Formula & Space group & System & Method & V/N [Å3/atom] \\
\hline
SrRhGa & P4/nmm, no. 129 & +0.75% (001) biaxial strain & HISS & 24.4 \\
YAgZrS4 & Imma, no. 74 & - & PET-OMAD-S+D3(BJ) (machine-learned potential) & 21.9 \\